Computed values

| Formula | Space group | System | Theory | Result |
|---|---|---|---|---|
| Mn3FePd4 | P2/m | +1% biaxial strain in the (001) plane, other dimensions held | r2SCAN | net moment 2.12 μB/atom |
| ZnAlSbSe | R3m | in the unit cell of CdAlSbSe | PBEsol | mean distance to the nearest neighbour 2.586 Å; mean distance from the Zn site to its 4 nearest neighbours 2.660 Å |
| CsInSe | P4/nmm | - | LDA | volume 34.3 Å³/atom |
| NbCo3Zn2 | P4/mmm | - | PET-OMat-S (machine-learned potential) | lowest optical phonon at the zone centre (negative if imaginary) 111.0 cm⁻¹ |
| K2AgAuS2 | Pmmn | - | PBEsol | density 5.091 g/cm³; mean distance to the nearest neighbour 2.732 Å |
| TiTa3CN3 | P3m1 | - | MACE-MPA-0 (machine-learned potential) | volume 10.6 Å³/atom |
| La2S2HF | Ama2 | - | PET-MAD-S 1.6+D3(BJ) (machine-learned potential) | transverse speed of sound in a polycrystal 2.862 km/s; elastic Debye temperature 358.0 K |
| In5GaAlP7 | R3m | +2.4% biaxial (0001) strain at constant perpendicular cell length | PBEsol | hole mass (harmonic mean over directions) 0.158 m_e; energy relative to the unstrained cell 13.66 meV/atom; mean in-plane stress, positive in tension 3.666 GPa |
| ordered GaP0.25As0.25Sb0.5 | Cm | [001], [010] shear strain component = +4.5% | r2SCAN | mean distance to the nearest neighbour 2.455 Å; shortest distance from P to its first shell of neighbours 2.359 Å; longest distance from P to its first shell of neighbours 2.503 Å |
| MnFe4Co4Ni | P4mm | +3% [110] uniaxial strain, lateral dimensions fixed | PBEsol | mean distance to the nearest neighbour 2.449 Å; shortest distance from Ni to its first shell of neighbours 2.464 Å; longest distance from Ni to its first shell of neighbours 2.535 Å |
| KCNO | Pbcm | - | PBEsol | density 2.110 g/cm³; mean distance to the nearest neighbour 1.622 Å; lattice constant a 6.018 Å; lattice constant b 6.077 Å; lattice constant c 6.980 Å; mean distance from the O site to its first shell of neighbours 1.227 Å |
| W3Pt2Ni | P4/mmm | - | HSE03 | lowest optical phonon at the zone centre (negative if imaginary) 77.91 cm⁻¹ |